First-principles data

TaNbPt2S6Se2 (Cm), -3% biaxial strain in the (001) plane by HSE06+D3(BJ) → density of electronic states g(E) within roughly 0.4 eV on either side of the Fermi level 0.232 states/eV per atom, strain-induced change in total energy 15.28 meV/atom, mean in-plane normal stress in the tension-positive convention -4.656 GPa
ZnPb₄SSe₄ (Imm2) by HISS → calculated lowest direct bandgap 1.281 eV
Nb₃FeRh₂ (P4/mmm) by PET-OMat-S (machine-learned potential) → lowest zone-centre optic mode frequency (negative when imaginary) 70.91 cm^-1
ordered Mg₀.₅Cd₀.₅S (R3m), (0001) in-plane biaxial strain of +1.5%, no out-of-plane cell relaxation by GGA-PBEsol → strain-induced change in total energy 4.284 meV/atom, mean in-plane normal stress in the tension-positive convention 1.946 GPa
CaO₃ (Aea2) by BEEF-vdW → calculated bandgap energy 2.5 eV
YMn₂Pb₂ (I4/mmm) by DFT-LDA (remark: not the ground state) → cell volume per atom 20 A^3/atom
HfNiGe (Pnma) by DFT-LDA → density of electronic states g(E) within roughly 0.4 eV on either side of the Fermi level 0.384 states/eV per atom
MoSiN₂ (P3m1) by GGA-PBEsol → Debye characteristic temperature from elastic data 676.6 K
MgPt6Sn (P4/mmm) by r2SCAN meta-GGA → density of electronic states g(E) within roughly 0.2 eV on either side of the Fermi level 0.664 states/eV per atom
BaAu₂BP (I4mm) by HISS → density of electronic states g(E) within roughly 0.2 eV on either side of the Fermi level 0.268 states/eV per atom
LiZnAsO4 (I-4), on the lattice of LiZnPO4 by r2SCAN meta-GGA → lowest zone-centre optic mode frequency (negative when imaginary) 167.8 cm^-1
Cd2In3GaO8 (R-3m) by HISS → calculated lowest direct bandgap 3.530 eV
AuNiTe₂ (R3̄m) by GGA-PBEsol (remark: without LO-TO splitting) → ω_max(Γ) 193 cm^-1
δ′-NbN (P6₃/mmc) by GGA-PBEsol → electrical resistivity at 300 K 15 uOhm cm [lab value: NbN (phase not stated): resistivity 58 μΩ cm]
V₃AlC₂ (P6₃/mmc) by HSE06 hybrid DFT → bulk modulus B0 223 GPa
ordered BeCd₀.₅Zn₀.₅Te₂ (I4̄) by HSE06 hybrid DFT → calculated bandgap energy 2.8 eV
anatase-type ZrO₂, (110) in-plane biaxial strain of +2.4%, no out-of-plane cell relaxation by rigid-ion Morse (force field) → strain-induced change in total energy 19.98 meV/atom, mean in-plane normal stress in the tension-positive convention 8.898 GPa
Ti₃S₄Se₂ (P3m1) by HSE06+D3(BJ) → heat of formation -1.5 eV atom⁻¹
SnHfSiGeO7 (P1), -1.2% uniaxial strain along [001] by PET-OMAD-S (machine-learned potential) → cell volume per atom 13 A^3/atom
Al₆Si₅ (R3̄c) by HSE06 hybrid DFT (remark: without LO-TO splitting) → ω_max(Γ) 440 cm^-1
AlB₃PNAs₂ (Cm) by DFT-LDA (remark: doubtful: it includes the strain energy of another functional's geometry) → E_mix (ref. AlB₃P₂As₂ and AlB₃N₂As₂, both Cmm2) 90.11 meV/atom
ordered CdS₀.₆Te₀.₄ (I4̄m2) by HSE06 hybrid DFT → calculated bandgap energy 1.4 eV [lab value: CdS0.6Te0.4 (alloy): optical gap 1.54 eV (film, direct allowed transition, Tauc plot)]
Nb₂TiSiC₄ (P3m1), uniaxial strain ∥ [112̄0]: +1.6% by SevenNet-l3i5 (machine-learned potential) (remark: without LO-TO splitting) → ω_max(Γ) 775 cm^-1
ordered SrSe₀.₈Te₀.₂ (I4/m) by r2SCAN+rVV10 → cell volume per atom 32 A^3/atom